First-principles data

Calculations on the reaction C3H8(g) → CH(CH3)2* + H* (dissociative adsorption; CH(CH3)2 goes to the Ga atom and H to the N atom) at two bonded surface atoms (bare Ga and bare N) on adsorbate-free GaN(11-20) (1.14 nm² supercell) with r2SCAN+rVV10 yield a TS bond length of the new C-Ga bond of 2.22 Å, a TS bond length of the new H-N bond of 1.34 Å, a TS bond length of the scissile C-H bond of 1.47 Å and a TS imaginary frequency (lower bound) of 1595 cm-1.